First-principles data

ordered Cu2Zn0.5Cd0.5PbTe4 in Amm2 by HSE06 (remark: doubtful: it includes the strain energy of another functional's geometry) → mixing energy relative to Cu2CdPbTe4 and Cu2ZnPbTe4 in the I-42m structure 4.034 meV per atom